GaZn$_{2}$Rh [P6$_{3}$/mmc] / PBEsol / lowest zone-center optical phonon frequency (negative if imaginary) 67.00 1/cm
Sn$_{3}$Rh$_{4}$Nb$_{4}$Sb [P$\bar{4}$3m], +0.5% (111) biaxial strain / PET-OMat-S (machine-learned potential) / lowest zone-center optical phonon frequency (negative if imaginary) 93.29 1/cm